Relaxed structures from a DFT study of HNMe2 adsorbed on fluorinated bixbyite In2O3(111), with 10.1 F per nm²

They can include metastable forms and reference structures, such as a clean host or a free molecule. Learned potentials proposed many of the starting structures, and made any amorphous part.

A slab (C2F18H7In48NO63), relaxed in r2SCAN+rVV10 with the first 40 atoms held:
139
Lattice="14.3236 0 0 -7.1618 12.4046 0 0 0 30" pbc="T T F"
O -0.072 6.263 5
O 1.769 9.211 5
O -1.705 9.331 5
O 3.417 6.011 5.369
O -3.668 6.436 5.37
O 0.243 12.359 5.369
O 10.505 0.03 5.508
O 8.788 2.981 5.468
O 1.933 3.287 5.507
O 5.347 3.3 5.468
O 7.343 6.12 5.468
O 9.039 9.083 5.508
In -0.003 8.268 5.784
In 6.966 1.944 5.857
In 9.152 5.06 5.857
In 5.36 5.396 5.857
In -1.804 5.543 5.966
In 3.259 8.071 5.965
In -1.462 11.191 5.966
In 10.611 2.016 6.104
In 3.6 2.203 6.105
In 1.517 5.307 6.093
In 7.268 8.181 6.105
In -3.327 8.433 6.094
In 1.802 11.065 6.093
In 0.326 2.225 6.333
In -5.4 11.005 6.333
In 5.066 11.575 6.333
O 1.904 0.682 6.372
O 12.775 1.308 6.37
O 6.798 10.41 6.373
O 5.116 0.781 6.595
O 11.085 4.04 6.595
O 5.277 7.579 6.595
O -0.346 4.232 6.854
O 3.665 9.989 6.854
O -3.326 10.585 6.854
O 1.596 7.308 7.069
O -1.633 7.364 7.07
O 0.03 10.133 7.069
O 7.233 2.204 7.923
O 5.425 5.045 7.947
O 8.798 5.145 7.923
O 10.552 1.809 8.208
O 3.444 2.379 8.22
O 7.463 8.177 8.234
O 1.92 4.904 8.385
O -3.927 8.286 8.353
O 1.978 11.605 8.351
O 0.307 2.002 8.499
O -5.611 11.139 8.482
O 5.308 11.679 8.466
In 2.052 0.841 8.837
In 5.351 1.299 8.762
In 12.579 1.35 8.778
In 10.511 4.038 8.753
In 5.613 7.085 8.815
In 6.862 10.195 8.825
In 7.146 4.072 8.971
In 0.013 4.187 8.987
In -3.591 10.292 8.975
In 3.557 10.323 8.973
In 8.732 1.15 9.088
In 8.931 6.941 9.135
In 1.776 6.979 9.118
In -2.065 7.391 9.12
In 0.25 10.47 9.139
In 3.791 4.274 9.184
O -1.946 3.404 9.547
O 5.177 9.055 9.509
O -3.24 12.329 9.487
O 6.852 0.094 9.648
O -0.275 6.333 9.598
O -1.598 9.478 9.567
O 1.816 9.041 9.735
O 10.798 5.922 9.771
O 3.805 6.467 9.763
O 8.921 3.228 9.933
O 5.491 3.083 9.965
O 7.104 5.908 9.958
O 1.771 0.84 10.941
O 12.738 0.932 10.879
O 7.176 10.468 10.952
O 0.148 4.045 11.135
O -3.835 10.186 11.141
O 3.713 10.774 11.05
O 9.076 0.823 11.158
O 8.835 7.554 11.188
O 3.331 4.111 11.261
F 1.71 6.408 11.328
O -2.016 7.478 11.513
O 0.147 10.554 11.537
F 5.85 7.457 11.563
In -1.608 2.952 11.676
In -1.743 9.506 11.738
In -3.663 12.281 11.688
In 0.085 0.032 11.824
In 7.135 0.206 11.83
In -0.359 6.18 11.789
In 5.334 9.506 11.759
In 3.771 6.39 11.936
In 1.991 9.565 11.921
O 5.213 0.997 11.994
In 9.135 2.916 12.044
F 7.099 3.607 12.012
In 7.437 5.976 12.048
In 10.544 6.47 11.958
In 10.9 0.181 12.074
In 4.991 3.063 12.127
In 8.767 9.394 12.171
F -2.142 4.965 12.365
O 9.279 4.96 12.425
In 1.684 3.719 12.513
F 5.406 5.244 12.546
F 0.317 8.153 12.542
O 3.597 8.396 12.463
O 11.024 2.211 12.631
F 0.009 2.018 12.914
F -5.433 11.466 12.995
F 5.538 11.66 12.972
F -2.221 11.003 13.06
F 2.879 2.198 13.174
F -4.039 8.282 13.245
F 6.942 9.29 13.207
F 2.374 11.294 13.219
F 7.883 1.549 13.308
F 0.336 5.114 13.468
F 2.931 5.214 13.541
F 7.456 6.682 13.891
N 5.187 3.122 14.407
H 4.33 3.626 14.632
H 6.321 4.913 14.643
H 4.267 1.232 14.662
H 7.245 3.396 14.725
H 6.037 1.25 14.823
C 5.117 1.786 15.044
C 6.313 3.886 14.996
H 5.024 1.898 16.127
H 6.223 3.884 16.085

A slab (C2F18H7In48NO63), relaxed in r2SCAN+rVV10 with the first 40 atoms held:
139
Lattice="14.3236 0 0 -7.1618 12.4046 0 0 0 30" pbc="T T F"
O -0.072 6.263 5
O 1.769 9.211 5
O -1.705 9.331 5
O 3.417 6.011 5.369
O -3.668 6.436 5.37
O 0.243 12.359 5.369
O 10.505 0.03 5.508
O 8.788 2.981 5.468
O 1.933 3.287 5.507
O 5.347 3.3 5.468
O 7.343 6.12 5.468
O 9.039 9.083 5.508
In -0.003 8.268 5.784
In 6.966 1.944 5.857
In 9.152 5.06 5.857
In 5.36 5.396 5.857
In -1.804 5.543 5.966
In 3.259 8.071 5.965
In -1.462 11.191 5.966
In 10.611 2.016 6.104
In 3.6 2.203 6.105
In 1.517 5.307 6.093
In 7.268 8.181 6.105
In -3.327 8.433 6.094
In 1.802 11.065 6.093
In 0.326 2.225 6.333
In -5.4 11.005 6.333
In 5.066 11.575 6.333
O 1.904 0.682 6.372
O 12.775 1.308 6.37
O 6.798 10.41 6.373
O 5.116 0.781 6.595
O 11.085 4.04 6.595
O 5.277 7.579 6.595
O -0.346 4.232 6.854
O 3.665 9.989 6.854
O -3.326 10.585 6.854
O 1.596 7.308 7.069
O -1.633 7.364 7.07
O 0.03 10.133 7.069
O 7.231 2.206 7.924
O 5.423 5.045 7.947
O 8.795 5.145 7.923
O 10.553 1.809 8.209
O 3.442 2.377 8.22
O 7.462 8.176 8.235
O 1.917 4.906 8.381
O -3.929 8.285 8.356
O 1.981 11.608 8.35
O 0.308 2.001 8.5
O -5.611 11.138 8.483
O 5.311 11.679 8.467
In 2.053 0.84 8.837
In 5.35 1.302 8.766
In 12.581 1.35 8.779
In 10.512 4.039 8.751
In 5.611 7.084 8.813
In 6.863 10.194 8.826
In 7.14 4.071 8.976
In 0.013 4.187 8.988
In -3.587 10.289 8.973
In 3.559 10.323 8.973
In 8.733 1.153 9.087
In 8.927 6.938 9.138
In 1.771 6.981 9.117
In -2.068 7.391 9.119
In 0.254 10.473 9.136
In 3.787 4.274 9.183
O -1.946 3.403 9.547
O 5.18 9.054 9.513
O -3.239 12.325 9.482
O 6.856 0.097 9.644
O -0.28 6.333 9.595
O -1.592 9.477 9.568
O 1.818 9.046 9.733
O 10.794 5.921 9.77
O 3.801 6.471 9.758
O 8.922 3.231 9.931
O 5.482 3.085 9.972
O 7.1 5.907 9.961
O 1.779 0.835 10.944
O 12.745 0.934 10.883
O 7.178 10.466 10.955
O 3.718 10.781 11.048
O 0.148 4.053 11.138
O -3.826 10.176 11.141
O 9.076 0.834 11.164
O 3.303 4.109 11.249
O 8.822 7.546 11.196
F 1.699 6.444 11.322
O -2.023 7.477 11.51
O 0.157 10.564 11.533
F 5.84 7.447 11.574
In -1.603 2.954 11.676
In -1.721 9.501 11.739
In -3.658 12.267 11.682
In 0.09 0.032 11.825
In 7.139 0.214 11.826
In -0.365 6.182 11.787
In 5.338 9.505 11.761
In 3.767 6.401 11.926
In 1.994 9.572 11.919
O 5.214 0.987 11.973
In 9.144 2.922 12.04
F 7.103 3.582 12.02
In 10.539 6.469 11.957
In 10.905 0.183 12.076
In 4.943 3.057 12.139
In 7.425 5.962 12.054
In 8.773 9.394 12.164
F -2.15 4.964 12.359
O 9.276 4.962 12.427
In 1.678 3.733 12.529
F 5.384 5.209 12.503
F 0.292 8.171 12.54
O 3.598 8.407 12.463
O 11.03 2.212 12.631
F 0.027 2.025 12.915
F -5.431 11.46 12.995
F 5.546 11.652 12.972
F -2.214 10.995 13.062
F 2.924 2.234 13.168
F 6.954 9.252 13.203
F 2.382 11.3 13.22
F 7.894 1.54 13.337
F -4.058 8.267 13.255
F 0.308 5.114 13.473
F 2.885 5.273 13.509
F 7.361 6.55 13.935
H 6.542 2.688 14.186
N 5.556 2.908 14.337
H 5.051 0.857 14.456
H 6.099 4.921 14.757
C 4.992 1.753 15.07
C 5.478 4.13 15.172
H 4.444 4.47 15.212
H 3.95 1.953 15.307
H 5.55 1.598 15.996
H 5.822 3.902 16.184
